Computed values

the Y-Mg-Cu compound Y₂Mg₂Cu₁₅ (R-3m, No. 166) was studied in r2SCAN, where its n(Y 4d) per atom summed over filled states equals 2.3, its Y 4d-band center vs. EF (occupied states) equals -2.61 eV, its n(Cu 3d) per atom summed over filled states equals 9.8 and its Cu 3d-band center vs. EF (occupied states) equals -3.18 eV.

Within r2SCAN, Rh2GaP (P21/c) is found to have a n(P 3p) per atom summed over filled states of 3.3 and a P 3p-band center vs. EF (occupied states) of -5.08 eV.

Within r²SCAN+rVV10, the cesium rubidium silver chloride Cs₃Rb₂AgCl₆ (C2/m, No. 12) is found to have a n(Cs 5p) per atom summed over filled states of 6.0, an occupied Cs 5p band center relative to the valence band maximum of -7.25 eV, a n(Rb 4p) per atom summed over filled states of 6.0, an occupied Rb 4p band center relative to the valence band maximum of -9.38 eV, a n(Ag 4d) per atom summed over filled states of 10 and an occupied Ag 4d band center relative to the valence band maximum of -1.23 eV.

C₁₅H₁₇NO₄ (P-1, No. 2) was studied in r²SCAN+rVV10, where its n(N 2p) per atom summed over filled states equals 3.9 and its occupied N 2p band center relative to the valence band maximum equals -8.01 eV.

the potassium neptunium tantalum oxide KNpTaO₆ (Imma, No. 74) was studied in r²SCAN+U, where its n(Ta 5d) per atom summed over filled states equals 2.3, its occupied Ta 5d band center relative to the valence band maximum equals -3.63 eV, its n(O 2p) per atom summed over filled states equals 4.7 and its occupied O 2p band center relative to the valence band maximum equals -2.17 eV.

Within r2SCAN, cesium uranyl trinitrate (R-3c, No. 167) is found to have a n(N 2p) per atom summed over filled states of 1.8, an occupied N 2p band center relative to the valence band maximum of -7.21 eV, a n(O 2p) per atom summed over filled states of 4.4 and an occupied O 2p band center relative to the valence band maximum of -2.41 eV.

the Sc-Mg compound Sc₅Mg₂₄ (I-43m, No. 217) was studied in r2SCAN, where its n(Sc 3d) per atom summed over filled states equals 2.1 and its Sc 3d-band center vs. EF (occupied states) equals -0.94 eV.

the barium calcium cobalt oxide BaCaCoO₄ (P2₁/m, No. 11) was studied in r²SCAN+U, where its n(Ba 5p) per atom summed over filled states equals 5.9, its occupied Ba 5p band center relative to the valence band maximum equals -10.80 eV, its n(Co 3d) per atom summed over filled states equals 6.7, its occupied Co 3d band center relative to the valence band maximum equals -4.94 eV, its n(O 2p) per atom summed over filled states equals 5.2 and its occupied O 2p band center relative to the valence band maximum equals -1.90 eV.